Calculations on potassium lithium platinum fluoride (KLiPtF6) (P312, no. 149) with HLE17 yield a calculated lowest direct band-gap energy E<sub>dir</sub> of 3.115 eV.
With PBEsol, we obtain for Ba<sub>3</sub>TiSn<sub>2</sub>O<sub>9</sub> (P-3m1) a volume of 13.5 Å³ per atom.